Simulation summary

niobium bismuth antimonide (Nb₁₂BiSb₃) (No. 202) by r2SCAN → ΔH_f -0.3 eV per atom